In2GaAlAs4 (Pm) | DFT (PBE) | nearest-neighbor distance averaged over As atoms 2.515 Å